Ni7Si4 (P-6m2, no. 187) | LAK | N(E) within ~0.4 eV of EF 0.479 states/eV per atom
WHfS2Se2 (Pm, no. 6) | PBE+D3(BJ) | N(E) within ~0.4 eV of EF 0.541 states/eV per atom
TiMoS2Se2 (P3m1, no. 156) | r²SCAN+rVV10 (remark: doubtful) | N(E) within ~0.4 eV of EF 0.195 states/eV per atom
Cu3Au-type Ag3Au | r²SCAN+rVV10 | N(E) within ~0.4 eV of EF 0.259 states/eV per atom | G_Hill 33.53 GPa | VRH Young's modulus 92.42 GPa | mixing energy relative to Ag and Au in the Fm-3m structure -57.07 meV atom⁻¹
CuAl2-type Zr2Rh | GGA-PBEsol | N(E) within ~0.4 eV of EF 1.238 states/eV per atom
NaCl-type ScAs, Vac_As^{0} defect, 32-atom supercell | r2SCAN meta-GGA | N(E) within ~0.4 eV of EF 0.215 states/eV per atom
YGe3 (C2/c, no. 15), Lu_Y defect, 1 in every 8 substituted | r2SCAN meta-GGA | N(E) within ~0.4 eV of EF 0.307 states/eV per atom
TaNbC (P3m1, no. 156), Nb_Ta^{0} defect, 27-atom supercell | GGA-PBE | N(E) within ~0.4 eV of EF 0.379 states/eV per atom
CuNi11Al4 (Pm-3m) | DFT-LDA | N(E) within ~0.4 eV of EF 0.818 states/eV per atom
HfZr2Ti2N5 (Immm, no. 71) | DFT-LDA | N(E) within ~0.4 eV of EF 0.393 states/eV per atom
Heusler Co2MnGa, Mn_Ga^{0} defect, 32-atom supercell | GGA-PBEsol | N(E) within ~0.4 eV of EF 0.686 states/eV per atom | spin polarization ratio near the Fermi energy 57.67 % | total magnetization of the cell 36.25 μ_B | max. atomic spin moment ms 2.889 μ_B
Cd2SSe (P4/mmm, no. 123) | GGA-PBE (remark: doubtful) | N(E) within ~0.4 eV of EF 0.122 states/eV per atom
Si2CGe (P-4m2), neutral C vacancy, under -1% of biaxial strain in the (001) plane (on the ordered crystal's own axes), 32-atom cell | GGA-PBE | N(E) within ~0.4 eV of EF 0.294 states/eV per atom
RuCo2AgAl4 (R-3m, no. 166), Au_Co defect, 1 in every 8 substituted | GGA-PBEsol | N(E) within ~0.4 eV of EF 0.498 states/eV per atom | spin polarization ratio near the Fermi energy -9.96 % | total magnetization of the cell 2.342 μ_B | max. atomic spin moment ms 0.369 μ_B
face-centered cubic Pd, Ag_Pd defect, 1 in every 27 substituted | vdW-DF-cx | N(E) within ~0.4 eV of EF 1.749 states/eV per atom
Co2PtNi (Cmmm, no. 65) | GGA-PBE | N(E) within ~0.4 eV of EF 1.137 states/eV per atom | spin polarization ratio near the Fermi energy -67.37 % | max. atomic spin moment ms 1.772 μ_B
D022 NbAl3, Zr_Nb defect, 1 in every 9 substituted | GGA-PBEsol | N(E) within ~0.4 eV of EF 0.191 states/eV per atom
Zr4Al2CS (P-3m1), B substituting for C, 1 in 4 | GGA-PBE | N(E) within ~0.4 eV of EF 0.502 states/eV per atom
Nb2VC3 (Immm, no. 71) | WC | N(E) within ~0.4 eV of EF 0.466 states/eV per atom
Bi3Se4 (R-3m, no. 166), S_Se defect (6-fold site), x_S = 25% | r²SCAN+D4 (remark: doubtful) | N(E) within ~0.4 eV of EF 0.322 states/eV per atom
NiAs-type CrTe | DFT-LDA | N(E) within ~0.4 eV of EF 0.794 states/eV per atom | spin polarization ratio near the Fermi energy 21.05 % | max. atomic spin moment ms 3.032 μ_B; vs experimental value: ordered moment = 2.45 μB (NiAs type, for Cr)
Ba2FeNbO6 (P4/mmm, no. 123), N_O defect (next to 2 Nb), x_N = 8.33% | r2SCAN meta-GGA | N(E) within ~0.4 eV of EF 0.099 states/eV per atom | spin polarization ratio near the Fermi energy 59.95 % | total magnetization of the cell 8.982 μ_B | max. atomic spin moment ms 3.802 μ_B
Hf4CN3 (Pm-3m, no. 221), Vac_Hf^{0} defect (next to 2 C and 4 N), 32-atom supercell | rev-vdW-DF2 | N(E) within ~0.4 eV of EF 0.222 states/eV per atom
Ta (Im-3m), W substituting for Ta, 1 in 32 | r²SCAN+rVV10 | N(E) within ~0.4 eV of EF 1.185 states/eV per atom
Ti2SiGe (P-6m2, no. 187), Vac_Si^{0} defect, 36-atom supercell | GGA-PBEsol | N(E) within ~0.4 eV of EF 0.683 states/eV per atom
Hf2SSe2Te (P3m1, no. 156), Vac_S^{0} defect, 24-atom supercell | PBE+D3(BJ) (remark: doubtful) | N(E) within ~0.4 eV of EF 0.386 states/eV per atom
W3MoSi8 (Cmmm, no. 65), Vac_W^{0} defect (site 2 of 2), 36-atom supercell | r2SCAN meta-GGA | N(E) within ~0.4 eV of EF 0.107 states/eV per atom
NbSiC2 (P6_3mc, no. 186), Vac_C^{0} defect (next to 1 Nb and 3 Si), 32-atom supercell | GGA-PBE | N(E) within ~0.4 eV of EF 0.447 states/eV per atom
Ti5Nb (P6/mmm, no. 191), Nb_Ti^{0} defect (11-fold site), 36-atom supercell | GGA-PBE | N(E) within ~0.4 eV of EF 1.329 states/eV per atom
MoReS2Te2 (Imm2), Sb substituting for S (next to 2 Mo and 1 Re), 25% Sb | GGA-PBEsol | N(E) within ~0.4 eV of EF 0.485 states/eV per atom
Cu3Rh (Pm-3m, no. 221) | GGA-PBE | N(E) within ~0.4 eV of EF 0.800 states/eV per atom | highest zone-center phonon frequency of the computed cell 238.9 cm⁻¹ | mixing energy relative to Rh and Cu in the Fm-3m structure 47.68 meV atom⁻¹
Ti2NbAl5 (Pmm2, no. 25), Vac_Ti^{0} defect (next to 10 Al and 2 Ti), 32-atom supercell | BLYP | N(E) within ~0.4 eV of EF 0.565 states/eV per atom